Crystal, Space group, Case, Functional, N(E) within ~0.2 eV of EF [states/eV per atom]
Sr-Cu compound Sr₂Cu, No. 140, "(101) slab, 7.7 Å slab", r2SCAN meta-GGA, 0.716